| Compound | Space group | Method | Remark | ΔE_mix vs. Ibam La₂OS₂ and Ibam La₂OTe₂ [meV/atom] |
|---|---|---|---|---|
| La₂OTeS | No. 46 | r2SCAN+D3(BJ) | doubtful: it includes the strain energy of another functional's geometry | 60.77 |
| La₄O₂TeS₃ | No. 8 | hybrid DFT (HSE06) | doubtful: it includes the strain energy of another functional's geometry | 43.77 |